First-principles data

r2SCAN+rVV10//rev-vdW-DF2 predicts that the reaction N2O* → NO* + N* on Ru(0001) precovered with 4.9 C2H5 per nm² (1.02 nm² cell) (remark: the same calculation in rev-vdW-DF2 missed its lab check on clean surfaces' barriers; the layer has a lower arrangement that the search missed; the layer rearranges into a higher form than its reference, and a lower one may exist; the search may have missed a lower arrangement of the layer) has an energy barrier for the surface reaction from the adsorbed initial state of 0.17 eV, a reverse barrier referenced to the products adsorbed separately of 2.43 eV and a transition-state destabilization relative to the clean surface, both energies referenced to the gas (positive = less stable) of 0.04 eV.
rev-vdW-DF2 predicts that the reaction OH* → H* + O* on Rh(211) precovered with 7.5 C per nm² (1.07 nm² cell) (remark: this method missed its lab check on clean surfaces' barriers; the surface itself rearranges; the search may have missed a lower arrangement of the layer; may include a further rebuilding of the surface) has an energy barrier for the surface reaction from the adsorbed initial state of 1.21 eV, a reverse barrier referenced to the products adsorbed separately of 1.12 eV and a transition-state destabilization relative to the clean surface, both energies referenced to the gas (positive = less stable) of 0.65 eV.